{"formula": "IrCl3 + (CH3)3CNH2 → Ir((CH3)3CNH)Cl2 + HCl (protonolysis, gas phase)", "xc": "ωB97M-V//ωB97X-D3(BJ)", "remark": "this method missed its lab check on activation energies; strong spin-orbit coupling is left out", "activation enthalpy at 298 K (from separated reactants, singlet path) [kJ/mol]": -18.5}
{"formula": "gas-phase exchange SiH(N(CH3)2)3 + BH3 = SiH2(N(CH3)2)2 + BH2N(CH3)2", "xc": "r²SCAN-D4//ωB97X-D3(BJ)", "remark": "not checked against measurements", "activation enthalpy at 298 K (from separated reactants, singlet path) [kJ/mol]": -52.2}
{"formula": "vapor-phase ligand metathesis of SiHCl3 with SiF4 giving SiCl3F and SiHF3", "xc": "CCSD(T)//ωB97X-D3(BJ)", "remark": "not checked against measurements", "activation enthalpy at 298 K (from separated reactants, singlet path) [kJ/mol]": 202.3}
{"formula": "vapor-phase ligand metathesis of GeH3CH2CH3 with Zn(C2H5)2 giving GeH2(CH2CH3)2 and ZnH(C2H5)", "xc": "PW6B95-D3(BJ)//ωB97X-D3(BJ)", "remark": "not checked against measurements", "activation enthalpy at 298 K (from separated reactants, singlet path) [kJ/mol]": 130.8}
{"formula": "gas-phase conversion of VOCl3 to VO(OOH)Cl2 via protonolysis by H2O2 with release of HCl", "xc": "ωB97M-V//ωB97X-D3(BJ)", "remark": "this method missed its lab check on activation energies", "activation enthalpy at 298 K (from separated reactants, singlet path) [kJ/mol]": 45.5}
{"formula": "ligand exchange Hf(N(CH3)2)4 + Si2H6 → HfH(N(CH3)2)3 + CH3N(CH3)SiH2SiH3 in the gas phase", "xc": "PW6B95-D3(BJ)//ωB97X-D3(BJ)", "remark": "not checked against measurements; the saddle lies below the separated products", "activation enthalpy at 298 K (from separated reactants, singlet path) [kJ/mol]": 5.5}
{"formula": "reaction of RuCl4 with SiHCl3 to form Ru(SiCl3)Cl3 and HCl in the gas phase", "xc": "CCSD(T)//ωB97X-D3(BJ)", "remark": "not checked against measurements; a ground state's spin is unsure; its basis overbinds saddles with such heavy atoms, so the barrier is probably too low", "activation enthalpy at 298 K (from separated reactants, singlet path) [kJ/mol]": 80.1}
{"formula": "the gas-phase abstraction Mo((CH3)3CN)2(N(CH3)2)2 + CH3 → Mo(CH3C(CH2)(CH3)N)((CH3)3CN)(N(CH3)2)2 + CH4", "xc": "ωB97M-V//ωB97X-D3(BJ)", "remark": "this method missed its lab check on activation energies", "activation enthalpy at 298 K (from separated reactants, doublet path) [kJ/mol]": 47.8}